First-principles data

InSrBF6 [P1] by DFT-HSE06 -> computed bandgap 3.8 eV
CrV, thin film exposing the (010) face, around 10 Å thick, {110} surface in the parent cubic setting by DFT-r2SCAN -> computed bandgap 0.0 eV
Bi4GaAl3S8 [P-1] by DFT-PBEsol -> computed bandgap 0.0 eV
(100) CaCs2I4 surface [I4/mmm], thickness t = 6.0 Å by HISS -> computed bandgap 5.2 eV
(100) Zn3Hg2S4Se surface [I-4m2], thickness t = 5.9 Å by DFT-r2SCAN -> computed bandgap 1.6 eV
(010) Zn2CdTe3 surface [Imm2], thickness t = 13.2 Å by vdW-DF2 -> computed bandgap 1.1 eV
CaSc4Ni5 [P4/mmm], (110) surface, 6.7 Å film by DFT-HSE06 -> computed bandgap 0.0 eV
(10-10) RhSr6Sb2 surface [P-62m], thickness t = 7.5 Å by DFT-HSE06 -> computed bandgap 0.0 eV
(100) NbRbCs2OF5 surface [I4mm], thickness t = 13.3 Å by DFT-HSE06 -> computed bandgap 0.0 eV
(001) Sn4Ni2Co surface [C2/m], thickness t = 10.0 Å by HSEsol+SOC -> computed bandgap 0.0 eV
(100) Sr5Se4Te surface [I4/m], thickness t = 5.0 Å by HSE12s+SOC -> computed bandgap 3.0 eV
Y3Si, thin film exposing the (010) face, ~14 Å thick by rev-vdW-DF2 -> computed bandgap 0.0 eV